Computed values

Calculations on Rh substituting for Nb in delta′-NbN (P63/mmc) (1 in 18) with DFT-r2SCAN yield a unit cell dimension a of 2.978 Å, a unit-cell edge length c of 5.564 Å, an average nearest-neighbor distance at the 6-coordinate dopant site of 2.373 Å and a relative change in volume per atom of 0.268 %. With DFT-PBEsol, we obtain for the (110) surface of Ag4Cu (Pmmm) (4.5 Å film) a work function of 4.74 eV. Calculations on CdGa₆N₂P₅ (Imm2, #44) (close pair) with DFT-r2SCAN yield a calculated energy gap between occupied and unoccupied states of 0.000 eV. Calculations on a neutral silicon self-interstitial in calcium lanthanum gallium silicide (CaLaGaSi) (Amm2, #38) (28-atom cell) with DFT-PBEsol yield a N(E) within ~0.4 eV of E_F of 0.549 states/eV per atom. With DFT-r2SCAN, we obtain for a neutral Ta vacancy in TiTaCo2Al4 (Pmm2) (32-atom cell) a N(E) within ~0.4 eV of E_F of 0.486 states/eV per atom. With DFT-HSE06, we obtain for the (101) facet of magnesium indium selenide (MgIn₂Se₄) (I-42m, #121) (20.7 Å film) a calculated E_g (direct) of 1.802 eV. Calculations on a substitutional hafnium impurity at the tantalum site (site 1 of 4) in ordered Ta₁.₆Nb₀.₄C (P-1, #2) (1 in 16) with DFT-r2SCAN yield a unit cell dimension a of 3.122 Å, a lattice parameter b of 7.348 Å, a unit-cell edge length c of 9.632 Å, an average nearest-neighbor distance at the 3-coordinate dopant site of 2.253 Å and a relative change in volume per atom of 0.785 %. With r2SCAN+SOC, we obtain for the (10-10) surface of MgRh3In2 (P-3m1) (7.7 Å film) a N(E) within ~0.2 eV of E_F of 0.424 states/eV per atom.